DFT results

According to GGA-PBEsol, TaRuCo in P63/mmc has a density of states within about 0.4 eV of the Fermi energy of 0.676 states/eV per atom. At the GGA-PBEsol level, the (001) surface of Sn₄Ir₄Ca₃ in I-43m (thickness t = 8.0 Å) shows an E_surf of 1.4 J/m². At the r²SCAN level, a La substitutional on Y (La_Y) in Zn₂ZrY in Fm-3m (1 out of 8) shows a density of states within about 0.4 eV of the Fermi energy of 0.850 states/eV per atom. According to r2SCAN+rVV10, Al₅Cu₄Co in C2/m has a density of states within about 0.2 eV of the Fermi energy of 0.317 states/eV per atom. According to r²SCAN, Ir₃V in Pm-3m has a density of states within about 0.4 eV of the Fermi energy of 0.595 states/eV per atom. At the r²SCAN level, the (100) surface of LaNbPO in P4/nmm (6.0 Å film) shows an E_surf of 1.6 J/m². At the PET-OMAD-S (machine-learned potential) level, a Ge substitutional on Sn (Ge_Sn) in SnCu₄Ag in F-43m (1 out of 4) shows a ΔE_sub of 0.5 eV. According to r²SCAN, LiPoSeS in F222 has a cell volume per atom of 24 Å³/atom. At the HSE level, a neutral Zn vacancy (V_Zn) (site 2 of 4) in Zn₄CdMgS₆ in P3m1 (supercell of 36 atoms) (remark: doubtful: the moment doesn't fit the electron count, so bands are partly filled on this k-mesh) shows a theoretical largest energy gap near the Fermi level of 2.365 eV, a theoretical energy gap between occupied and unoccupied states of 0.000 eV, a net magnetic moment of the simulation cell (spin only) of 1 μB and a maximum local spin moment of 0.301 μB. At the r²SCAN level, a neutral In vacancy (V_In) (next to 4 In and 8 Sn) in Sn₅In₃ in Pmmm (supercell of 32 atoms) shows a density of states within about 0.4 eV of the Fermi energy of 0.493 states/eV per atom. At the DFT-LDA level, Y₃SeS₂ in P-3m1 shows a density of states within about 0.4 eV of the Fermi energy of 0.487 states/eV per atom. At the HSE level, SnRhIrLaP in P4/nmm shows a density of states within about 0.4 eV of the Fermi energy of 0.320 states/eV per atom. According to r²SCAN, the (110) surface of eta-Mn₃N₂ in I4/mmm (thickness t = 7.9 Å) (remark: not the ground state) has a density of states within about 0.2 eV of the Fermi energy of 0.391 states/eV per atom, a spin polarization near EF of 12.47 % and a maximum local spin moment of 3.716 μB. At the r2SCAN+D3(BJ)-ATM level, the (100) surface of AgPd₂Ti₂ in P4/mbm (thickness t = 11.1 Å) shows a theoretical energy gap of 0.0 eV. According to PET-OMat-S (machine-learned potential), a neutral Zn vacancy in Ca6ZnGa in I4/mmm (32-atom cell, from the pure elements) has a formation energy E_f of 0.8 eV. At the r²SCAN level, a Mo substitutional on Nb (Mo_Nb) in a sheet of NbAsSe₅ (1 out of 4) shows a unit-cell edge length a of 3.585 Å, a lattice constant b of 10.98 Å, a height difference Δz between the highest and lowest atoms of 7.678 Å, a ⟨d⟩ from the doped site to its 8 NNs of 2.656 Å and a relative change in area per atom of -0.752 %. At the HSE level, a S substitutional on O (S_O) (4-fold site) in Ta₃TiO₆ in R-3 (1 out of 24) (remark: doubtful: it includes the strain energy of another functional's geometry) shows a ΔE_sub of 3.4 eV. According to r²SCAN, the (110) surface of BeMgSe₂ in I-42d (thickness t = 10.0 Å) has a theoretical energy gap of 3.4 eV. According to rMS-RPBEl, an In substitutional on Ag (In_Ag) in Zn₂Ag₂Ca in I4/mmm (1 out of 10) has a density of states within about 0.4 eV of the Fermi energy of 0.421 states/eV per atom. At the HISS level, the (0001) surface of RhIr₂ in P-3m1 (thickness t = 13.2 Å) (remark: doubtful: it includes the strain energy of another functional's geometry) shows an E_surf of 2.8 J/m². According to DFT-LDA, CaScMg4Cu4 in P-1 (remark: doubtful: the cell and its end members may not have kept one structure) has an excess enthalpy over a mechanical mixture of C2/m CaMg₂Cu₂ and C2/m ScMg₂Cu₂ of 42.72 meV atom⁻¹. At the HSE level, monoclinic AlNbO4 in C2/m shows a smallest interatomic separation of 1.780 Å. At the SevenNet-l3i5 (machine-learned potential) level, GaSrBa₂O in P4/mmm shows a cell volume per atom of 32 Å³/atom. At the r2SCAN+SOC level, Sb substituting for Te in Mo2ReS5Te in Cm (1 in 4) (remark: doubtful: it includes the strain energy of another functional's geometry) shows a ΔE_sub of -0.2 eV.